DFT results

Compound  Symmetry  Method  Remark  E_f [eV per atom]  lab value
Sc₈Si₅C  No. 82  optB88-vdW  doubtful: it includes the strain energy of another functional's geometry  -0.69  -
Cd6Si2N  Fm-3m  LAK  doubtful: it includes the strain energy of another functional's geometry  0.50  -
HfSnSe3Te  P3m1  HSE06+D3(BJ)  -  -0.85  -
Y₆InBiCO  No. 216  MACE-MPA-0 (machine-learned potential)  -  -1.07  -
RuPdSi  No. 216  SOGGA  -  -0.45  -
Sn₂Sb₂Se₅  No. 8  DFT (LDA)  -  -0.26  Sn2Sb2Se5 (phase not stated): formation enthalpy -338.6 kJ/mol (298 K, EMF)
LiGaSeS  No. 24  DFT (PBEsol)  -  -0.97  -
CsRb₃Sr₂Ca₂As₄  No. 42  DFT (r2SCAN)  -  -1.01  -
HgBe₂S₂Te  No. 156  PET-MAD-S 1.6 (machine-learned potential)  -  -0.58  -
PbAlBHfSe6  R3  SCAN+rVV10  -  -0.69  -
Zr₃Zn  No. 47  DFT (PBEsol)  -  -0.13  -
IrSn₂  No. 136  DFT (PBEsol)  -  -0.19  -
ordered Si₂.₅Ge₀.₅P₄  No. 166  WC  -  0.01  -
Ti₅VCN₅  No. 156  hybrid DFT (HSE06)  -  -1.58  -
Cu₃Zn  No. 25  RPA@r2SCAN  -  -0.06  Cu3Zn (phase not stated): formation enthalpy -0.0781 eV/atom (298 K)
NiCoGe₂Si₂  No. 160  hybrid DFT (HSE06)  -  -0.21  -
Sc₂CdGa₃  No. 156  optB88-vdW  -  -0.46  -
Fe5Rh  C2/m  DFT (r2SCAN)  -  -0.11  -
ScGe₂SbSe₅  No. 8  DFT (LDA)  doubtful: it includes the strain energy of another functional's geometry  -0.59  -
SrCu₄Sb₂  No. 166  r2SCAN+SOC  -  -0.29  -
InGa₃As₃Sb  No. 6  DFT (r2SCAN)  -  -0.34  -
Ca₂ScAg₃  No. 123  r2SCAN+D3(BJ)+SOC  -  -0.27  -
Ba₂ZrTiN₄  No. 99  DFT (r2SCAN)  -  -1.53  -
Rb₂ThPbS₄  No. 10  DFT (PBEsol)  -  -1.43  -
Ba2AuBi  Fm-3m  r2SCAN+SOC  -  -1.01  -
TiPS  P4/nmm  DFT (r2SCAN)  -  -1.11  -
YZnNiPb₂  No. 119  DFT (PBEsol)  -  -0.06  -
Nb8Te3S  I4mm  HSE06+D3(BJ)  -  -0.49  -
TiNb₂N₃  No. 8  DFT (PBEsol)  -  -1.41  -
TlK₄CuO₂S  No. 123  DFT (LDA)  -  -1.04  -
ordered Sn₀.₅Si₀.₁₂₅Ge₀.₃₇₅  No. 8  DFT (PBEsol)  -  0.07  -
Y₄PSbBi₂  No. 10  PET-MAD-S 1.6 (machine-learned potential)  -  -1.36  -